First-principles data

Compound  Symmetry  System  Functional  Remark  Result
α-cristobalite SiO2(101) with 4.9 Si-CH3 per nm²  -  reacted WF6 (split into CH3F5W (with CH3 from the slab, with no bond to the surface) and F (on Si)), coverage 0.61 per nm²  r2SCAN on r2SCAN+rVV10 geometries  other products may be lower  vacuum level with the adsorbate relative to that of the adsorbate-free surface 0.37 eV
decomposition of adsorbed MoF to Mo and F adatoms on Mo(110) precovered with 8.9 × 10¹⁴ C atoms/cm²  -  supercell area of 1.12 nm²  RPBE//rev-vdW-DF2  the surface itself rearranges; the layer rearranges into a lower form than its reference; the layer has a lower arrangement that the search missed; the barrier may be too high, as the path starts above the reactants' lowest state; the layer rearranges into a higher form than its reference, and a lower one may exist; may include a further rebuilding of the surface; the barrier may be too low, as DFT didn't follow the whole path  reverse activation barrier from the separately adsorbed products 1.36 eV
aqueous equilibrium [Cd(OH)3(H2O)2]⁻ ⇌ [Cd(OH)4]²⁻ + H2O + H⁺  -  -  ωB97M-V/SMD//B3LYP-D4 with 12 explicit outer waters  this method missed its lab check; the method's mean absolute error on like measurements is 1.6 log units  acidity constant pK_a at 25 °C 14.1; ΔrG° at 25 °C 80.5 kJ/mol
a-Al2O3 slab with 7.2 surface OH per nm²  -  reaction [C6H6N]* + WCl5 → Cl* + [C6H6N]WCl4 at a full inhibitor layer of aniline (bound by aniline + OH* → C6H6N* + H2O; 4.5 per nm²), in-plane cell area 1.11 nm², pressure of the gas 10 Pa  transition-state theory on r2SCAN+rVV10  not checked against measurements; one patch of a glass that a learned potential made; the slab has a lower form; the top may be a constrained point on the way into the layer; with estimated vibrations  common logarithm of the net per-site reaction rate in s⁻¹ at 250 °C, competition from other reactions ignored -20.9; common logarithm of the net per-site reaction rate in s⁻¹ at 400 °C, competition from other reactions ignored -16.5; common logarithm of the net per-site reaction rate in s⁻¹ at 550 °C, competition from other reactions ignored -13.7
unsupported 6-cation-layer slab model of the rutile (P42/mnm) TiO2 (101) surface  -  2×1 cell, with 2 × (O replaced by 2 F) on each face per 50 Å² cell  PBEsol on r2SCAN+rVV10 geometries  not checked against measurements  surface energy σ (mean of both faces, relative to the crystal and free HF and H2O at 0 K) -0.05 J m⁻²; oxygen-to-fluorine substitution energy of the bare film per O replaced by 2 F (reactant HF, byproduct H2O, negative if favorable) -1.844 eV; magnitude of the vacuum-level step across the film 0.00 eV
zinc-blende GaAs  F-43m  complex formed by Si replacing Ga and O replacing As, charge +2, atom: Si with 1 O at 1.63 Å and 3 As at 2.40 to 2.48 Å, part of the defect  PBEsol ΔSCF on r2SCAN geometries  such values missed their lab check; one k-point can split like atoms by about 0.3 eV; the frozen core may make Si's shifts 10 to 20% too large; less sure, as charge may have moved towards the hole  Si 2p XPS chemical shift vs. Si on the Ga site (q = +1) 0.48 eV
Sc-substituted InGaZnO4 (R3m, 25% of the Zn sublattice, 3.1×10²¹ cm⁻³)  -  crystalline, Ga and Zn in distinct layers, ordered neutral dopants, lattice constants fixed at pristine r2SCAN values, SOC neglected  LAK on r2SCAN geometries  not checked against measurements; the valence band edge is ill-defined  energy of the lowest VBM-derived level in the doped crystal relative to the undoped VBM -0.928 eV; spectral weight carried by the lowest component of the split valence band maximum 17 %; shift caused by doping in the second lowest of the levels split from the top of the valence band -0.456 eV; spectral weight of the second-lowest sublevel of the split valence band edge 46 %; shift on doping of the third-lowest level into which the valence band edge splits 5.838 eV; spectral weight of the third-lowest level into which the valence band edge splits 9 %
wurtzite-type ZnO(10-10), clean surface  -  reaction Zn(acac)* + Hacac(g) → Zn(acac)2* + H* (on O) at a top Zn atom (originally bonded to 3 O), 1.34 nm² supercell  RPBE//r2SCAN+rVV10  not checked against measurements; a state may be metastable; crowded by its periodic images  energy change on ligand uptake -0.12 eV
clean bixbyite In2O3(111)  -  reaction In* + 3 HCl(g) + 2 NH3(g) → In vacancy holding 3 H + InCl3(NH3)2(g) at a top In atom (originally bonded to 5 O), 1.78 nm² supercell  HSE06-D3(BJ)//r2SCAN+rVV10  not checked against measurements  overall reaction energy per atom removed -3.65 eV
hydroxylated monoclinic HfO2(-111), with 2.3 terminal OH and 2.3 bridging OH per nm², then modified (OH replaced by Cl: 3.1 per nm²)  -  recoil ejection of Cl from the surface, Cl atom 0.28 Å below the topmost atom, with 2 Cl-Hf bonds to the surface, recoil along the outward surface normal, 1.31 nm² cell, 0 K  PBEsol on r2SCAN geometries  not checked against measurements  unrelaxed removal energy of neutral Cl (all atoms fixed) 5.82 eV
ZrO2  P42/nmc  Pb on Zr's site  DFT (r2SCAN)  -  d_min(Pb–O), q = 0 2.11 Å; Δr(Pb) from the lattice site, q = 0 0.00 Å
a free-standing (101) film of 6 cation layers cut from tetragonal (P42/nmc) HfO2  -  indexed on a 3.6 × 3.6 × 5.2 Å cell, bare, doped with 1 La for Hf and 1 F for O per 45 Å² cell, dopants in the middle layers  PBEsol on r2SCAN+rVV10 geometries  not checked against measurements; the doped film is only metastable  solution energy (taking up hexagonal La2O3 and HF and giving off monoclinic HfO2 and H2O) -0.637 eV per La; absolute difference in vacuum-level step between the doped and undoped films 0.26 eV
a-InGaZnO4 (cooling rate 270 K/ps)  -  O atom (bonded to 1 In and 3 Ga; to 1 In and 2 Ga without the defect; 3.15 Å from the defect) at an O vacancy (charge +2; the missing O was bonded to 1 In, 2 Ga and 1 Zn; nearest metals Ga at 2.1 Å, In at 2.2 Å, Ga at 2.3 Å, Zn at 2.4 Å and Ga at 3.6 Å)  HSE06 on r2SCAN geometries  such values missed their lab check; a learned potential made the glass; the sign means little, as η is near 1  C_Q(¹⁷O) -2.69 MHz
gaseous Ru(PhEt)⁺  -  doublet, cation of: (ethylbenzene)ruthenium  r2SCAN-D4//ωB97X-D3(BJ)  -  ΔEel(doublet → quartet) 0.48 eV
Al-on-Hf substitutional defect at a head-to-tail 90° domain wall parallel to (011) in polar o-phase (Pca21) Hf0.5Zr0.5O2  -  a twin that exchanges b and c, by the operation (a,c,b), cations ordered in planes that alternate along a, charge -1, defect at (0, 0, 0) of the non-polar parent's cell, one defect per 75 Å² of wall  LDA on r2SCAN+rVV10 geometries  not checked against measurements; the periodic cell distorts the wall's potential step; uncorrected for its images' field, which can attract the wall  absolute energy difference between the two domains 0.000 eV
amorphous In-Ga-Zn-O (In:Ga:Zn = 2:1:2)  -  O atom (bonded to 2 In and 2 Zn; 3.01 Å from the defect) at interstitial H (charge +1; as a hydroxyl; nearest metals Zn at 2.5 Å, Zn at 2.6 Å, In at 2.8 Å, Zn at 2.9 Å and Zn at 3.0 Å)  DFT (r2SCAN)  such values missed their lab check; a learned potential made the glass  C_Q(¹⁷O) 3.46 MHz; η (EFG) 0.47
an O vacancy with added 2 F near the interface of amorphous HfO2 on amorphous InGaZn4O7  -  0.9 Å into the amorphous InGaZn4O7 from interface 2  DFT (r2SCAN)  one site in one model; a nearby site is lower; a lower state of another sort isn't counted; a lower structure may be missing; not checked against measurements  binding energy (positive if bound) relative to 2 separate atoms of interstitial F 6.1 Å into the amorphous InGaZn4O7, Fermi level at the VBM of amorphous InGaZn4O7 3.99 eV
single N atom inserted into amorphous Ti42Si8N50  -  not ZPE-corrected, mean across cells  RPBE on rescaled r2SCAN geometries  not checked against measurements; exchange with the host's own atoms wasn't searched, and may be easier; for H in metallic glasses such barriers are mostly above the measured ones; a learned potential made the glass  permeation activation energy (per atom, referenced to gas-phase N2) 1.41 eV
Rh deposition on a Rh(111) substrate by thermal ALD with sequential exposures to Rh(C5H5)(1,3-C4H6), O3 and finally H2  -  doses: 10 Pa for 2 s then 100 Pa for 10 s then 100 Pa for 10 s, with 5 s purges  a mean-field microkinetic model on rev-vdW-DF2 (worse than guessing on published processes)  this model missed its lab check; the precursor already loosens a ligand as it lands; the model has no sink for the precursor's carbon, so any that stays limits growth; self-limited growth; not yet steady  net growth per cycle of rhodium at a deposition temperature of 100 °C 0.41 atoms/nm²
ferroelectric SrBi2Ta2O9  -  Cd replacing Bi, under the most favourable growth conditions for the dopant, Δμ_Cd = -1.42 eV and Δμ_Bi = -1.73 eV relative to the elemental phases  r2SCAN with HSE06 band edges  not checked against measurements  formation energy E_f of the defect with charge -1 for a Fermi level at the top of the valence band 2.65 eV; formation energy ΔEf with the Fermi level at the center of the bandgap 0.77 eV
Ge–Ge bond rupture on H₂O attack in aqueous medium (germanium represented by the cluster GeF3–GeH3)  -  neat H₂O, associative path, 3 added explicit H₂O  ωB97M-V/SMD//B3LYP-D4  this method missed its lab check  ΔE_elec of the reactant complex vs. separated reactants -21.3 kJ/mol; electronic energy change from the separated reactants to the first intermediate (adduct) -32.4 kJ/mol; electronic energy of the second transition state (formation of the Ge–O bond) with respect to the isolated reactants -21.0 kJ/mol; electronic energy change on forming the second intermediate (an adduct) from the isolated reactants -23.3 kJ/mol; electronic energy of the third transition state relative to the separated reactants (Ge-Ge breaks and 2 H transfers) 140.3 kJ/mol; product complex (PC) electronic energy relative to infinitely separated reactants -24.8 kJ/mol
N segregated at the fcc Cu Σ5 (310)[001] symmetric tilt GB  -  interstitial site, solute coverage 4.95 atoms/nm²  DFT (r2SCAN)  -  shortest N–Cu interatomic distance 1.86 Å; Q_Bader of solute N -1.26 e; expansion normal to the boundary relative to the clean boundary 0.37 Å
gas-phase dissociative ionization e⁻ + Mo(iPrCp)2H2 → Mo(iPrCp)2H + H⁺ + 2 e⁻  -  -  PBE0-D3(BJ)//ωB97X-D3(BJ)  not checked against measurements  reaction threshold energy from thermochemistry at 0 K 16.34 eV
H-covered Si(001)-2×1 with unrebonded SB steps  -  reaction BCl3(g) + H* → BCl2* + HCl(g) (exchange with a surface group; the two bonds swap partners) at a surface Si atom at a step's edge, 4.73 nm² cell  ωB97M-V//r2SCAN+rVV10  not checked against measurements  binding energy before reaction (negative if bound) -0.37 eV; reaction energy from separated reactants to separated products 0.55 eV; energy of reaction from isolated reactants to adsorbed products, before any product desorbs 0.34 eV; desorption energy of the gaseous product 0.21 eV